Computed values

scalar-relativistic MP2 run on an isolated pair of neutral Li and Ca atoms, lowest electronic state found, relative to the separate atoms (remark: not checked against measurements) finished: interatomic potential at 0.7 Å = 80.75 eV, interatomic potential at 0.8 Å = 55.70 eV, interatomic potential at 0.9 Å = 38.37 eV, interatomic potential at 1 Å = 26.44 eV, interatomic potential at 1.1 Å = 18.46 eV, interatomic potential at 1.2 Å = 13.21 eV
scalar-relativistic LDA run on titanium–tungsten neutral-atom pair in isolation, lowest electronic state found, relative to the separated-atom limit (remark: not checked against measurements; lacks spin-orbit coupling, which matters here) finished: interatomic potential at 1 Å = 120.4 eV, interatomic potential at 1.1 Å = 69.76 eV, interatomic potential at 1.2 Å = 39.00 eV, interatomic potential at 1.3 Å = 20.11 eV, interatomic potential at 1.4 Å = 8.701 eV, interatomic potential at 1.5 Å = 2.148 eV
scalar-relativistic LDA run on an isolated pair of neutral Ga and Hg atoms, lowest electronic state found, relative to the separate atoms (remark: not checked against measurements) finished: interatomic potential at 1.4 Å = 32.91 eV, interatomic potential at 1.5 Å = 20.84 eV, interatomic potential at 1.6 Å = 13.07 eV, interatomic potential at 1.8 Å = 4.781 eV, interatomic potential at 2 Å = 1.329 eV, interatomic potential at 2.2 Å = -0.058 eV
scalar-relativistic CCSD(T) run on silver–cadmium neutral-atom pair in isolation, lowest electronic state found, relative to the separated-atom limit (remark: not checked against measurements) finished: interatomic potential at 1.6 Å = 19.80 eV, interatomic potential at 1.8 Å = 7.850 eV, interatomic potential at 2 Å = 2.799 eV, interatomic potential at 2.2 Å = 0.715 eV, interatomic potential at 2.4 Å = -0.083 eV, interatomic potential at 2.6 Å = -0.330 eV
scalar-relativistic r2SCAN run on nitrogen–bromine neutral-atom pair in isolation, lowest electronic state found, relative to the separated-atom limit (remark: not checked against measurements) finished: interatomic potential at 0.9 Å = 66.84 eV, interatomic potential at 1 Å = 37.99 eV, interatomic potential at 1.1 Å = 20.56 eV, interatomic potential at 1.2 Å = 10.22 eV, interatomic potential at 1.3 Å = 4.180 eV, interatomic potential at 1.4 Å = 0.732 eV
scalar-relativistic PBE0 run on beryllium–aluminum neutral-atom pair in isolation, lowest electronic state found, relative to the separated-atom limit (remark: not checked against measurements) finished: interatomic potential at 2 Å = -0.221 eV, interatomic potential at 2.2 Å = -0.678 eV
scalar-relativistic ωB97M-V run on neon–thallium neutral-atom pair in isolation, lowest electronic state found, relative to the separated-atom limit (remark: not checked against measurements; lacks spin-orbit coupling, which matters here) finished: interatomic potential at 1.5 Å = 12.51 eV, interatomic potential at 1.6 Å = 8.324 eV, interatomic potential at 1.8 Å = 3.774 eV, interatomic potential at 2 Å = 1.742 eV, interatomic potential at 2.2 Å = 0.803 eV, interatomic potential at 2.4 Å = 0.361 eV
scalar-relativistic CCSD(T) run on an isolated pair of neutral Kr and La atoms, lowest electronic state found, relative to the separate atoms (remark: not checked against measurements; less sure, as one determinant describes the pair poorly) finished: interatomic potential at 2.2 Å = 4.421 eV